{"formula": "Ni2ZrAl", "sg": "Fm-3m", "xc": "optB86b-vdW", "spin moment of Ni [μB]": 0.00}
{"formula": "orthorhombic perovskite neodymium gallate", "xc": "BLYP", "remark": "the highest of several in any direction", "LO phonon at Γ [cm⁻¹]": 570}